Computed values

formula & space group & functional & remark & ω_max(Γ) [cm-1] \\
\hline
Zr3N4 & I-43d & GGA-PBEsol & without LO-TO splitting & 762 \\